Computed values

PBEsol gives Sr2Mo3O8 in C2/m (on the lattice of Sr2Ti3O8) (remark: doubtful: a control may not isolate what it is meant to, or may not be quite as described) a 589 nm reflectivity of 8.581 %, an index of refraction n for 589 nm light of 1.724, an imaginary part of the refractive index at 589 nm of 0.350, an index of refraction n for 193 nm light of 2.213 and an imaginary part of the refractive index at 193 nm of 0.929.
TASK predicts that Nb2Re2S7Te in Pm has a calculated minimum direct band gap of 1.208 eV.
r²SCAN gives VMnCo4Ga2 in R-3m (+3% biaxial strain in the (0001) plane, other dimensions held) (remark: doubtful) an average distance from each atom to its closest neighbor of 2.445 Å, a shortest V–neighbor distance in the first coordination shell of 2.386 Å and a longest V–X distance (X = first-shell neighbor) of 2.555 Å.
TASK predicts that Ho2CN2O2 in P-3m1 (at 10 GPa) has a maximum local spin moment of 3.863 μ_B.